Simulation summary

Interstitial Ti (Ti_i) in ordered Mg0.5Zn0.5Se in No. 115 (an ordered alloy) was studied in DD-RSH-CAM (remark: a lower state may be missing; this method missed its lab check on levels), where its ZPL for capture of a valence-band hole (initial charge state +1) equals 2.56 eV, its relaxation energy E_rel (hole capture, initial charge +1) equals 0.33 eV, its mean energy of the phonons coupled to hole capture by a centre of charge +1 equals 31 meV, its HR factor S, lower limit (h⁺ capture, charge state +1) equals 10.8, its classical barrier for nonradiative hole capture in charge state +1 equals 3.79 eV and its emission maximum assuming radiative hole capture by a center of charge +1 equals 2.23 eV.
A Cr atom occupying a Zn lattice site (Cr_Zn) in sphalerite (zinc monosulfide) was studied in DFT-HSE06 (remark: this method missed its lab check on levels), where its ZPL energy for electron capture by the +1 charge state equals 2.49 eV, its relaxation energy E_rel (electron capture, initial charge +1) equals 0.45 eV, its mean phonon energy E_ph for capture of an electron by the +1 charge state equals 36 meV, its lower bound to the Huang-Rhys S factor for electron capture at a centre in charge state +1 equals 12.7, its classical barrier for nonradiative electron capture in the +1 charge state equals 2.27 eV and its PL peak position for radiative electron capture by the +1 charge state equals 2.03 eV.
Within DD-RSH-CAM, a Nb atom occupying a Bi lattice site (Nb_Bi) in rhombohedral dibismuth tritelluride in No. 166 (remark: a charge may not be stable; this method missed its lab check on levels) is found to have a ZPL energy for electron capture by the +1 charge state of 0.44 eV, a relaxation energy E_rel (electron capture, initial charge +1) of 0.12 eV, a PL peak position for radiative electron capture by the +1 charge state of 0.32 eV and a free-to-bound emission linewidth at 300 K (electron capture in charge state +1) of 0.18 eV.
A Fe atom occupying an In lattice site (Fe_In) in ordered In0.25Al0.75P in No. 215 (an ordered alloy) was studied in DFT-HSE06 (remark: this method missed its lab check on levels), where its ZPL energy for electron capture by the 0 charge state equals 1.39 eV, its relaxation energy E_rel (electron capture, initial charge 0) equals 0.15 eV, its mean phonon energy E_ph for capture of an electron by the 0 charge state equals 46 meV, its lower bound to the Huang-Rhys S factor for electron capture at a centre in charge state 0 equals 3.3, its classical barrier for nonradiative electron capture in the 0 charge state equals 2.52 eV and its PL peak position for radiative electron capture by the 0 charge state equals 1.23 eV.
Within r²SCAN+rVV10 with HSE06 band edges, a Cu atom occupying a Sb lattice site (Cu_Sb) in orthorhombic diantimony triselenide (on the 4c site with 5 Se neighbours at a mean 2.84 Å) (remark: a charge may not be stable; this method missed its lab check on levels) is found to have a ZPL energy for electron capture by the -1 charge state of 0.89 eV, a relaxation energy E_rel (electron capture, initial charge -1) of 0.37 eV, a mean phonon energy E_ph for capture of an electron by the -1 charge state of 12 meV, a lower bound to the Huang-Rhys S factor for electron capture at a centre in charge state -1 of 30.5, a classical barrier for nonradiative electron capture in the -1 charge state of 0.18 eV and a free-to-bound emission linewidth at 300 K (electron capture in charge state -1) of 0.33 eV.
Within DFT-HSE06, a Ni atom occupying a Ga lattice site (Ni_Ga) in CuAu-I Ga0.5Al0.5As (an ordered alloy) (remark: this method missed its lab check on levels) is found to have a ZPL energy for electron capture by the 0 charge state of 1.50 eV, a relaxation energy E_rel (electron capture, initial charge 0) of 0.20 eV, a mean phonon energy E_ph for capture of an electron by the 0 charge state of 26 meV, a lower bound to the Huang-Rhys S factor for electron capture at a centre in charge state 0 of 7.7, a classical barrier for nonradiative electron capture in the 0 charge state of 2.16 eV and a PL peak position for radiative electron capture by the 0 charge state of 1.31 eV.
An Ag atom occupying a Sc lattice site (Ag_Sc) in cubic scandium sesquioxide in No. 206 (on the 8a site with 6 O neighbours at a mean 2.12 Å) was studied in r²SCAN with HSE06 band edges, where its ZPL energy for electron capture by the -1 charge state equals 2.90 eV, its relaxation energy E_rel (electron capture, initial charge -1) equals 1.05 eV, its mean phonon energy E_ph for capture of an electron by the -1 charge state equals 60 meV, its classical barrier for nonradiative electron capture in the -1 charge state equals 0.81 eV and its free-to-bound emission linewidth at 300 K (electron capture in charge state -1) equals 0.65 eV.
A Na atom occupying a Zn lattice site (Na_Zn) in ordered Mg0.5Zn0.5O in No. 26 (an ordered alloy) was studied in DFT-HSE06 (remark: not checked against measurements), where its ZPL energy for electron capture by the 0 charge state equals 3.25 eV, its relaxation energy E_rel (electron capture, initial charge 0) equals 0.94 eV, its mean phonon energy E_ph for capture of an electron by the 0 charge state equals 55 meV, its lower bound to the Huang-Rhys S factor for electron capture at a centre in charge state 0 equals 17.1, its classical barrier for nonradiative electron capture in the 0 charge state equals 1.43 eV and its PL peak position for radiative electron capture by the 0 charge state equals 2.32 eV.
Within r²SCAN with HSE06 band edges + a polaron self-interaction correction, Ta on Ba's site in rhombohedral BaTiO3 in R3m is found to have a ZPL for capture of a valence-band hole (initial charge state +2) of 3.42 eV, a relaxation energy E_rel (hole capture, initial charge +2) of 0.47 eV, a mean energy of the phonons coupled to hole capture by a centre of charge +2 of 82 meV, a HR factor S, lower limit (h⁺ capture, charge state +2) of 5.7, a classical barrier for nonradiative hole capture in charge state +2 of 4.63 eV and a PL band width W(300 K) for hole capture by the +2 state of 0.48 eV.
Si on Se's site in MgZn7Se8 in F-43m (an ordered alloy, on the 16e site with 4 Zn neighbours at a mean 2.47 Å) was studied in DD-RSH-CAM, where its ZPL for capture of a valence-band hole (initial charge state -1) equals 1.65 eV, its relaxation energy E_rel (hole capture, initial charge -1) equals 0.42 eV, its mean energy of the phonons coupled to hole capture by a centre of charge -1 equals 25 meV, its HR factor S, lower limit (h⁺ capture, charge state -1) equals 16.8, its classical barrier for nonradiative hole capture in charge state -1 equals 0.88 eV and its emission maximum assuming radiative hole capture by a center of charge -1 equals 1.22 eV.
Within DFT-HSE06, interstitial Si (Si_i) in ordered Mg0.25Zn0.75Se in No. 215 (an ordered alloy) (remark: a lower state may be missing; a charge may not be stable; this method missed its lab check on levels) is found to have a ZPL for capture of a valence-band hole (initial charge state +1) of 1.55 eV, a relaxation energy E_rel (hole capture, initial charge +1) of 1.18 eV, a mean energy of the phonons coupled to hole capture by a centre of charge +1 of 17 meV, a HR factor S, lower limit (h⁺ capture, charge state +1) of 68.5 and a classical barrier for nonradiative hole capture in charge state +1 of 0.03 eV.
Within r²SCAN with HSE06 band edges, interstitial Au (Au_i) in boron nitride in No. 216 (remark: a lower state may be missing; not converged with the cell's size; the guest may have taken a host atom's site) is found to have a ZPL for capture of a valence-band hole (initial charge state -1) of 3.06 eV, a relaxation energy E_rel (hole capture, initial charge -1) of 0.56 eV, a mean energy of the phonons coupled to hole capture by a centre of charge -1 of 115 meV, a HR factor S, lower limit (h⁺ capture, charge state -1) of 4.8, a classical barrier for nonradiative hole capture in charge state -1 of 2.80 eV and a PL band width W(300 K) for hole capture by the -1 state of 0.60 eV.